Calculated properties

KScSe2 (space group R-3m) was studied in r²SCAN+rVV10, where its field gradient Vzz (K) equals -2.05 ×10²¹ V/m², its field gradient's asymmetry (K) equals 0.00, its quadrupole coupling size (K) equals 2.99 MHz, its highest NQR line (K) equals 1.50 MHz, its field gradient Vzz (Sc) equals 0.20 ×10²¹ V/m² and its field gradient's asymmetry (Sc) equals 0.00. C7H4BClF3KO (space group P21/c) was studied in r²SCAN+rVV10, where its field gradient Vzz (K) equals 1.73 ×10²¹ V/m², its field gradient's asymmetry (K) equals 0.96, its quadrupole coupling size (K) equals 2.53 MHz, its highest NQR line (K) equals 1.44 MHz, its field gradient Vzz (B) equals -1.69 ×10²¹ V/m² and its field gradient's asymmetry (B) equals 0.09. KPrF4 (space group Pnma) was studied in r²SCAN, where its field gradient Vzz (K) equals 1.35 ×10²¹ V/m², its field gradient's asymmetry (K) equals 0.82, its quadrupole coupling size (K) equals 1.97 MHz and its highest NQR line (K) equals 1.09 MHz. Within r²SCAN+rVV10, C9H7NO4 (space group P21) is found to have a field gradient Vzz (N) of -2.44 ×10²¹ V/m², a field gradient's asymmetry (N) of 0.13, a quadrupole coupling size (N) of 1.21 MHz and a highest NQR line (N) of 0.945 MHz. AgIrF5 (space group C2/c) was studied in r²SCAN, where its field gradient Vzz (Ag) equals -4.51 ×10²¹ V/m² and its field gradient's asymmetry (Ag) equals 0.40. Ba2Fe2As4O11 (space group I4/mcm) was studied in r²SCAN+U, where its field gradient Vzz (As) equals -26.8 ×10²¹ V/m², its field gradient's asymmetry (As) equals 0.42, its quadrupole coupling size (As) equals 202 MHz and its highest NQR line (As) equals 104 MHz. Within r²SCAN, Th2Zn17-type Sm2Fe15Al2 (space group R-3m) is found to have a field gradient Vzz (Al) of 0.68 ×10²¹ V/m², a field gradient's asymmetry (Al) of 0.00, a quadrupole coupling size (Al) of 2.42 MHz and a highest NQR line (Al) of 0.726 MHz. Within r²SCAN, AgAu5Zn3 (space group P63/mcm) is found to have a field gradient Vzz (Ag) of -3.27 ×10²¹ V/m², a field gradient's asymmetry (Ag) of 0.00, a field gradient Vzz (Zn) of 3.19 ×10²¹ V/m², a field gradient's asymmetry (Zn) of 0.17, a quadrupole coupling size (Zn) of 9.42 MHz and a highest NQR line (Zn) of 2.81 MHz. Eu2Be2GeO7 (space group P-421m) was studied in r²SCAN, where its field gradient Vzz (Be) equals -0.42 ×10²¹ V/m², its field gradient's asymmetry (Be) equals 0.60, its quadrupole coupling size (Be) equals 0.535 MHz, its highest NQR line (Be) equals 0.283 MHz, its field gradient Vzz (Ge) equals 1.04 ×10²¹ V/m² and its field gradient's asymmetry (Ge) equals 0.25. Within r²SCAN+rVV10, C12H16N6O2 (space group C2/c) is found to have a field gradient Vzz (O) of 16.4 ×10²¹ V/m², a field gradient's asymmetry (O) of 0.44, a quadrupole coupling size (O) of 10.2 MHz and a highest NQR line (O) of 2.95 MHz. VNiRuPt (space group Pmmm) was studied in r²SCAN, where its field gradient Vzz (V) equals -0.76 ×10²¹ V/m², its field gradient's asymmetry (V) equals 0.51, its quadrupole coupling size (V) equals 0.951 MHz, its highest NQR line (V) equals 0.198 MHz, its field gradient Vzz (Ni) equals 1.91 ×10²¹ V/m² and its field gradient's asymmetry (Ni) equals 0.65. Within r²SCAN, Ag6In5Ga (space group Immm) is found to have a field gradient Vzz (Ga) of 1.41 ×10²¹ V/m², a field gradient's asymmetry (Ga) of 0.45, a quadrupole coupling size (Ga) of 5.84 MHz and a highest NQR line (Ga) of 3.02 MHz. Within r²SCAN, Ga4Bi (space group Imma) is found to have a field gradient Vzz (Bi) of -10.9 ×10²¹ V/m², a field gradient's asymmetry (Bi) of 0.48, a quadrupole coupling size (Bi) of 111 MHz and a highest NQR line (Bi) of 18.2 MHz. double perovskite strontium copper tellurate was studied in r²SCAN, where its field gradient Vzz (Sr) equals -3.91 ×10²¹ V/m², its field gradient's asymmetry (Sr) equals 0.00, its quadrupole coupling size (Sr) equals 28.8 MHz, its highest NQR line (Sr) equals 4.81 MHz, its field gradient Vzz (Cu) equals -17.0 ×10²¹ V/m² and its field gradient's asymmetry (Cu) equals 0.01. Ca2Sc4As3O2 (space group I4/mmm) was studied in r²SCAN, where its field gradient Vzz (Ca) equals -1.87 ×10²¹ V/m², its field gradient's asymmetry (Ca) equals 0.00, its quadrupole coupling size (Ca) equals 1.85 MHz, its highest NQR line (Ca) equals 0.396 MHz, its field gradient Vzz (Sc) equals -4.77 ×10²¹ V/m² and its field gradient's asymmetry (Sc) equals 0.66. Within r²SCAN+U+rVV10, C8H16CoO12 (space group P-1) is found to have a field gradient Vzz (Co) of -9.80 ×10²¹ V/m², a field gradient's asymmetry (Co) of 0.91, a quadrupole coupling size (Co) of 99.5 MHz and a highest NQR line (Co) of 19.4 MHz. MgTiNb (space group P4/nmm) was studied in r²SCAN, where its field gradient Vzz (Mg) equals -0.40 ×10²¹ V/m², its field gradient's asymmetry (Mg) equals 0.00, its quadrupole coupling size (Mg) equals 1.93 MHz, its highest NQR line (Mg) equals 0.580 MHz, its field gradient Vzz (Ti) equals 1.39 ×10²¹ V/m² and its field gradient's asymmetry (Ti) equals 0.00. Within r²SCAN, Sr2AgSi3 (space group Fmmm) is found to have a field gradient Vzz (Ag) of 15.8 ×10²¹ V/m² and a field gradient's asymmetry (Ag) of 0.05. SRO214 (space group I41/acd) was studied in r²SCAN, where its field gradient Vzz (Sr) equals 4.56 ×10²¹ V/m², its field gradient's asymmetry (Sr) equals 0.96, its quadrupole coupling size (Sr) equals 33.6 MHz and its highest NQR line (Sr) equals 5.16 MHz. Within r²SCAN+rVV10, Ag3SF6 (space group Cmc21) is found to have a field gradient Vzz (S) of -18.3 ×10²¹ V/m², a field gradient's asymmetry (S) of 0.13, a quadrupole coupling size (S) of 30.7 MHz and a highest NQR line (S) of 15.4 MHz. Within r²SCAN+rVV10, Ta2RuTe4 (space group P-1) is found to have a field gradient Vzz (Ru) of -1.62 ×10²¹ V/m², a field gradient's asymmetry (Ru) of 0.96, a quadrupole coupling size (Ru) of 18.1 MHz and a highest NQR line (Ru) of 4.81 MHz. La6SbP4 (space group Cmcm) was studied in r²SCAN+rVV10, where its field gradient Vzz (Sb) equals -8.52 ×10²¹ V/m², its field gradient's asymmetry (Sb) equals 0.66, its quadrupole coupling size (Sb) equals 112 MHz and its highest NQR line (Sb) equals 31.3 MHz. La2Au4SnSb (space group P-3m1) was studied in r²SCAN, where its field gradient Vzz (La) equals 1.21 ×10²¹ V/m², its field gradient's asymmetry (La) equals 0.00, its quadrupole coupling size (La) equals 6.05 MHz, its highest NQR line (La) equals 1.30 MHz, its field gradient Vzz (Sn) equals -10.2 ×10²¹ V/m² and its field gradient's asymmetry (Sn) equals 0.00. Rb2K2OI2 (space group I4/mmm) was studied in r²SCAN+rVV10, where its field gradient Vzz (Rb) equals -8.08 ×10²¹ V/m², its field gradient's asymmetry (Rb) equals 0.00, its quadrupole coupling size (Rb) equals 26.1 MHz, its highest NQR line (Rb) equals 13.0 MHz, its field gradient Vzz (K) equals -8.11 ×10²¹ V/m² and its field gradient's asymmetry (K) equals 0.08. C2H5N3NaO4PS (space group P-1) was studied in r²SCAN+rVV10, where its field gradient Vzz (S) equals 18.0 ×10²¹ V/m², its field gradient's asymmetry (S) equals 0.22, its quadrupole coupling size (S) equals 30.2 MHz and its highest NQR line (S) equals 15.2 MHz. glaserite-type K3YbV2O8 was studied in r²SCAN, where its field gradient Vzz (V) equals -2.71 ×10²¹ V/m², its field gradient's asymmetry (V) equals 0.00, its quadrupole coupling size (V) equals 3.41 MHz and its highest NQR line (V) equals 0.731 MHz. CuZn2 (space group C2/m) was studied in r²SCAN, where its field gradient Vzz (Cu) equals 0.99 ×10²¹ V/m², its field gradient's asymmetry (Cu) equals 0.80, its quadrupole coupling size (Cu) equals 5.28 MHz and its highest NQR line (Cu) equals 2.91 MHz. Within r²SCAN, IrPdAl2 (space group P4/mmm) is found to have a field gradient Vzz (Pd) of 2.75 ×10²¹ V/m², a field gradient's asymmetry (Pd) of 0.00, a quadrupole coupling size (Pd) of 43.9 MHz, a highest NQR line (Pd) of 13.2 MHz, a field gradient Vzz (Al) of -1.34 ×10²¹ V/m² and a field gradient's asymmetry (Al) of 0.98. Within r²SCAN, lead zirconate titanate 50/50 (space group R3m) is found to have a field gradient Vzz (Zr) of 2.68 ×10²¹ V/m², a field gradient's asymmetry (Zr) of 0.00, a quadrupole coupling size (Zr) of 11.4 MHz, a highest NQR line (Zr) of 3.42 MHz, a field gradient Vzz (Ti) of 1.78 ×10²¹ V/m² and a field gradient's asymmetry (Ti) of 0.00. Tl2BaWF8 (space group P-1) was studied in r²SCAN+U, where its field gradient Vzz (Tl) equals 14.0 ×10²¹ V/m², its field gradient's asymmetry (Tl) equals 0.30, its field gradient Vzz (Ba) equals -10.6 ×10²¹ V/m², its field gradient's asymmetry (Ba) equals 0.85, its quadrupole coupling size (Ba) equals 60.7 MHz and its highest NQR line (Ba) equals 33.8 MHz. Ba6Ru3O12Cl2 (space group P-3m1) was studied in r²SCAN, where its field gradient Vzz (Cl) equals -0.41 ×10²¹ V/m², its field gradient's asymmetry (Cl) equals 0.00, its quadrupole coupling size (Cl) equals 0.813 MHz and its highest NQR line (Cl) equals 0.406 MHz. Within r²SCAN, Ca3Ag8Al (space group R3m) is found to have a field gradient Vzz (Al) of 0.10 ×10²¹ V/m², a field gradient's asymmetry (Al) of 0.00, a quadrupole coupling size (Al) of 0.368 MHz and a highest NQR line (Al) of 0.110 MHz.